First-principles data

According to r²SCAN+rVV10, CaLa2MgO (space group P4/mmm) has a reflectance at a wavelength of 450 nm of 52 %, a reflectance at a wavelength of 550 nm of 55 %, a reflectance at a wavelength of 633 nm of 59 % and a reflectance at a wavelength of 650 nm of 58 %.
At the r2SCAN meta-GGA level, Y4RuGa12 (space group Im-3m) shows a reflectance at a wavelength of 450 nm of 57 %, a reflectance at a wavelength of 550 nm of 55 %, a reflectance at a wavelength of 633 nm of 59 % and a reflectance at a wavelength of 650 nm of 60 %.
According to r2SCAN meta-GGA, PdRu3Zr4 (space group Pmmm) has a reflectance at a wavelength of 450 nm of 45 %, a reflectance at a wavelength of 550 nm of 47 %, a reflectance at a wavelength of 633 nm of 52 % and a reflectance at a wavelength of 650 nm of 52 %.
At the r2SCAN meta-GGA level, Ag4AlAu7 (space group P-3m1) shows a reflectance at a wavelength of 450 nm of 55 %, a reflectance at a wavelength of 550 nm of 76 %, a reflectance at a wavelength of 633 nm of 85 % and a reflectance at a wavelength of 650 nm of 86 %.
According to r2SCAN meta-GGA, As2Bi2InPd7 (space group C2/m) has a reflectance at a wavelength of 450 nm of 62 %, a reflectance at a wavelength of 550 nm of 67 %, a reflectance at a wavelength of 633 nm of 69 % and a reflectance at a wavelength of 650 nm of 70 %.
According to r2SCAN meta-GGA, Sr3Zn2Ga3 (space group Cmcm) has a reflectance at a wavelength of 450 nm of 49 %, a reflectance at a wavelength of 550 nm of 54 %, a reflectance at a wavelength of 633 nm of 57 % and a reflectance at a wavelength of 650 nm of 57 %.
According to r2SCAN meta-GGA, Ca2InSi2 (space group P4/mbm) has a reflectance at a wavelength of 450 nm of 48 %, a reflectance at a wavelength of 550 nm of 47 %, a reflectance at a wavelength of 633 nm of 43 % and a reflectance at a wavelength of 650 nm of 45 %.
At the r2SCAN meta-GGA level, Ga2Mg5 (space group Ibam) shows a reflectance at a wavelength of 450 nm of 78 %, a reflectance at a wavelength of 550 nm of 76 %, a reflectance at a wavelength of 633 nm of 76 % and a reflectance at a wavelength of 650 nm of 76 %.
According to r2SCAN meta-GGA, AlGaMg4Ni2 (space group P-6m2) has a reflectance at a wavelength of 450 nm of 50 %, a reflectance at a wavelength of 550 nm of 58 %, a reflectance at a wavelength of 633 nm of 63 % and a reflectance at a wavelength of 650 nm of 64 %.
According to r2SCAN meta-GGA, MgNi4Sb (space group F-43m) has a reflectance at a wavelength of 450 nm of 52 %, a reflectance at a wavelength of 550 nm of 61 %, a reflectance at a wavelength of 633 nm of 61 % and a reflectance at a wavelength of 650 nm of 62 %.
At the r2SCAN meta-GGA level, Ir2MgSi (space group Fm-3m) shows a reflectance at a wavelength of 450 nm of 43 %, a reflectance at a wavelength of 550 nm of 44 %, a reflectance at a wavelength of 633 nm of 47 % and a reflectance at a wavelength of 650 nm of 48 %.
At the r2SCAN meta-GGA level, Ni2ScSi2 (space group I4/mmm) shows a reflectance at a wavelength of 450 nm of 39 %, a reflectance at a wavelength of 550 nm of 39 %, a reflectance at a wavelength of 633 nm of 48 % and a reflectance at a wavelength of 650 nm of 51 %.
According to r2SCAN meta-GGA, Al3Hf3Ni2Rh (space group P-62m) has a reflectance at a wavelength of 450 nm of 54 %, a reflectance at a wavelength of 550 nm of 57 %, a reflectance at a wavelength of 633 nm of 55 % and a reflectance at a wavelength of 650 nm of 54 %.
According to r2SCAN meta-GGA, Ge2InTb2 (space group P4/mbm) has a reflectance at a wavelength of 450 nm of 53 %, a reflectance at a wavelength of 550 nm of 51 %, a reflectance at a wavelength of 633 nm of 58 % and a reflectance at a wavelength of 650 nm of 58 %.
At the r2SCAN meta-GGA level, CuMg3Y3Zn2 (space group P-62m) shows a reflectance at a wavelength of 450 nm of 55 %, a reflectance at a wavelength of 550 nm of 66 %, a reflectance at a wavelength of 633 nm of 71 % and a reflectance at a wavelength of 650 nm of 70 %.
According to r2SCAN meta-GGA, GaRuZr (space group P-62m) has a reflectance at a wavelength of 450 nm of 50 %, a reflectance at a wavelength of 550 nm of 52 %, a reflectance at a wavelength of 633 nm of 54 % and a reflectance at a wavelength of 650 nm of 55 %.
According to r2SCAN meta-GGA, Cu2PdZr (space group Pmmn) has a reflectance at a wavelength of 450 nm of 52 %, a reflectance at a wavelength of 550 nm of 51 %, a reflectance at a wavelength of 633 nm of 51 % and a reflectance at a wavelength of 650 nm of 52 %.
According to r2SCAN meta-GGA, Ba2CuAu6Sn (space group C2/m) has a reflectance at a wavelength of 450 nm of 48 %, a reflectance at a wavelength of 550 nm of 58 %, a reflectance at a wavelength of 633 nm of 58 % and a reflectance at a wavelength of 650 nm of 58 %.
According to r2SCAN meta-GGA, TmCd3 (space group Cmcm) has a reflectance at a wavelength of 450 nm of 55 %, a reflectance at a wavelength of 550 nm of 59 %, a reflectance at a wavelength of 633 nm of 61 % and a reflectance at a wavelength of 650 nm of 62 %.
At the r2SCAN meta-GGA level, L12 NbRu3 shows a reflectance at a wavelength of 450 nm of 72 %, a reflectance at a wavelength of 550 nm of 59 %, a reflectance at a wavelength of 633 nm of 58 % and a reflectance at a wavelength of 650 nm of 60 %.
At the r²SCAN+rVV10 level, Bi2La7N2Si (space group I4/mmm) shows a reflectance at a wavelength of 450 nm of 36 %, a reflectance at a wavelength of 550 nm of 37 %, a reflectance at a wavelength of 633 nm of 36 % and a reflectance at a wavelength of 650 nm of 36 %.
According to r2SCAN meta-GGA, PRhSc (space group Pnma) has a reflectance at a wavelength of 450 nm of 47 %, a reflectance at a wavelength of 550 nm of 43 %, a reflectance at a wavelength of 633 nm of 48 % and a reflectance at a wavelength of 650 nm of 49 %.
According to r2SCAN meta-GGA, Hf6In5Ta (space group Cmmm) has a reflectance at a wavelength of 450 nm of 51 %, a reflectance at a wavelength of 550 nm of 51 %, a reflectance at a wavelength of 633 nm of 51 % and a reflectance at a wavelength of 650 nm of 51 %.
According to r2SCAN meta-GGA, AsCrNi (space group P-62m) has a reflectance at a wavelength of 450 nm of 42 %, a reflectance at a wavelength of 550 nm of 47 %, a reflectance at a wavelength of 633 nm of 49 % and a reflectance at a wavelength of 650 nm of 49 %.
According to r2SCAN meta-GGA, Au8SiZn2 (space group Immm) has a reflectance at a wavelength of 450 nm of 58 %, a reflectance at a wavelength of 550 nm of 67 %, a reflectance at a wavelength of 633 nm of 75 % and a reflectance at a wavelength of 650 nm of 76 %.
At the r2SCAN meta-GGA level, Ga2MgRhSc4 (space group R-3m) shows a reflectance at a wavelength of 450 nm of 46 %, a reflectance at a wavelength of 550 nm of 53 %, a reflectance at a wavelength of 633 nm of 54 % and a reflectance at a wavelength of 650 nm of 54 %.
According to r2SCAN meta-GGA, RuZn2Ga (space group P21/m) has a reflectance at a wavelength of 450 nm of 43 %, a reflectance at a wavelength of 550 nm of 47 %, a reflectance at a wavelength of 633 nm of 50 % and a reflectance at a wavelength of 650 nm of 50 %.
At the r2SCAN meta-GGA level, Bi2PTi4 (space group I4/mcm) shows a reflectance at a wavelength of 450 nm of 45 %, a reflectance at a wavelength of 550 nm of 50 %, a reflectance at a wavelength of 633 nm of 54 % and a reflectance at a wavelength of 650 nm of 55 %.
At the r2SCAN meta-GGA level, GaSn2Y (space group I4/mmm) shows a reflectance at a wavelength of 450 nm of 73 %, a reflectance at a wavelength of 550 nm of 73 %, a reflectance at a wavelength of 633 nm of 68 % and a reflectance at a wavelength of 650 nm of 68 %.
According to r2SCAN meta-GGA, In6Ga2Sn (space group C2/m) has a reflectance at a wavelength of 450 nm of 89 %, a reflectance at a wavelength of 550 nm of 89 %, a reflectance at a wavelength of 633 nm of 89 % and a reflectance at a wavelength of 650 nm of 89 %.
At the r2SCAN meta-GGA level, BaIrSn3 (space group I4mm) shows a reflectance at a wavelength of 450 nm of 48 %, a reflectance at a wavelength of 550 nm of 49 %, a reflectance at a wavelength of 633 nm of 52 % and a reflectance at a wavelength of 650 nm of 54 %.
At the r2SCAN meta-GGA level, CaCu4Rh2 (space group I4/mmm) shows a reflectance at a wavelength of 450 nm of 53 %, a reflectance at a wavelength of 550 nm of 55 %, a reflectance at a wavelength of 633 nm of 59 % and a reflectance at a wavelength of 650 nm of 59 %.